First-principles data

Compound, Symmetry, Case, Method, Energy to exchange two nearby atoms [eV]
C15 ZrMo2, Fd-3m, "Mo and Zr on each other's sites, charge: 0", r2SCAN, 2.13
Sc₄GeTe₄, C2/m, "paired Ge-on-Te and Te-on-Ge antisites, charge: 0", r²SCAN+rVV10, 1.11